First-principles data

crystal; case; functional; remark; result
dissociation of adsorbed Ti(CH3CH(CH3)O) into adsorbed Ti and adsorbed CH3CH(CH3)O on N/Ti-terminated TiN(100); -; RPBE//rev-vdW-DF2; this method puts whole depositions too far uphill; reaction energy with each species adsorbed separately 1.15 eV
breakdown of CNH already adsorbed on Si-terminated NiSi2(111) into NH* and adsorbed C; -; optB88-vdW//rev-vdW-DF2; not checked against measurements; reaction energy with each species adsorbed separately 0.80 eV
bare Ru(0001); "reaction [CH3S]* + HfCp(NMe2)3 → NMe2* + [CH3S]Hf(C5H5)(NMe2)2 (HfCp(NMe2)3 = (cyclopentadienyl)tris(dimethylamido)hafnium) at a full inhibitor layer of methanethiol (bound by MeSH → CH3S* + ½ H2; 6.3 per nm²), less one molecule per cell,, 1.57 nm² cell"; rev-vdW-DF2//r2SCAN+rVV10; "not checked against measurements; the separated products may be too high"; ΔE_r for non-interacting reactants going to non-interacting products 1.10 eV
the reaction SiHI2* → SiHI* + I* on Si-terminated PtSi(011) (axes b < a < c); -; optB88-vdW//rev-vdW-DF2; not checked against measurements; reaction energy with each species adsorbed separately -0.38 eV
non-crystalline Si3N4 with 4.3 surface NH2 and 4.3 surface NH per square nanometer; "reaction [CHO2]* + MoCl5 → Cl* + [CHO2]MoCl4 at a full inhibitor layer of HCOOH (bound by HCOOH + NH2* → CHO2* + NH3; 4.3 per nm²), less one molecule per cell,, 1.16 nm² cell"; HSE06-D3(BJ)//r2SCAN+rVV10; "not checked against measurements; its edge-sharing tetrahedra may be unusually reactive; one patch of a glass that a learned potential made; the separated products may be too high; the slab has a lower form"; ΔE_r for non-interacting reactants going to non-interacting products 0.21 eV
bare Mo(110) surface; reaction Ru(dmbd)(CO)3 → Ru(CO)3* + dmbd* (Ru(dmbd)(CO)3 = tricarbonyl(2,3-dimethylbutadiene)ruthenium), 1.12 nm² cell; optB88-vdW//r2SCAN+rVV10; not checked against measurements; reaction energy to the adsorbed products relative to the separated reactants (annealed surface) -5.17 eV
AlHI(a) → AlI(a) + H(a) on the Cu(111) facet; -; optB88-vdW//rev-vdW-DF2; "this method puts whole depositions too far uphill; an adsorbate has partly split"; reaction energy with each species adsorbed separately -0.01 eV
the reaction Rh(CH3CH(CH2)CH3)(PF3)2* → Rh(CH3C(CH2)CH3)(PF3)2* + H* on Al/Rh-terminated RhAl(110); -; rev-vdW-DF2; "this method puts whole depositions too far uphill; a bond is so stretched that an adsorbate may be little more than its pieces"; reaction energy with each species adsorbed separately -0.32 eV
reaction W((CH3)3CN)2(N(CH3)2)2* → W((CH3)3CN)2(N(CH3)2)* + N(CH3)2* on Si-terminated tetragonal WSi2(112); -; rev-vdW-DF2; this method puts whole depositions too far uphill; reaction energy with each species adsorbed separately -1.49 eV
dissociation of SiCl3* into SiCl2* and Cl* on the Si-terminated TiSi(210) surface (lattice parameters b < c < a); -; rev-vdW-DF2; not checked against measurements; reaction energy with each species adsorbed separately -0.13 eV
Al(CH3)2Cl* + RuCl2(CO)3* → Al(CH3)2Cl2* + RuCl(CO)3* on RuAl(100) (Al termination); -; rev-vdW-DF2; this method puts whole depositions too far uphill; reaction energy with each species adsorbed separately -0.64 eV
amorphous TiO2 surface with an OH density of 4.1 nm⁻²; "reaction O-[C5H13O2Si]* + MoO2Cl2 → O-MoOCl2(O[C5H13O2Si])* at a full inhibitor layer of trimethoxy(propyl)silane (bound by Si(nPr)(OMe)3 + H* → SiC5H13O2* + CH4O; 2.0 per nm²), 1.46 nm² cell"; rev-vdW-DF2//r2SCAN+rVV10; "not checked against measurements; one patch of a glass that a learned potential made"; reaction energy from the separated reactants to the adsorbed products -0.40 eV
Cl atom transfer from adsorbed AlHCl to the Al-terminated Al3Ti(110) surface, leaving AlH*; -; RPBE//rev-vdW-DF2; this method puts whole depositions too far uphill; reaction energy with each species adsorbed separately 0.36 eV
MoO(NH2)* → MoO(NH)* + H* on the Mo/N-terminated β-Mo2N(001) surface; -; r2SCAN+rVV10//rev-vdW-DF2; this method puts whole depositions too far uphill; reaction energy with each species adsorbed separately 0.03 eV
bare W(110); "reaction [C3H7O]* + Mo(CO)6 → [C3H7O]Mo(CO)5* + CO at a full inhibitor layer of isopropanol (bound by iPrOH → C3H7O* + ½ H2; 4.0 per nm²), 1.48 nm² cell"; rev-vdW-DF2//r2SCAN+rVV10; not checked against measurements; ΔE_r for non-interacting reactants going to non-interacting products 0.50 eV
CH3NHCHCH2(a) → CH3NHCCH2(a) + H(a) on the Co(0001) facet; -; r2SCAN+rVV10//rev-vdW-DF2; not checked against measurements; reaction energy with each species adsorbed separately -0.08 eV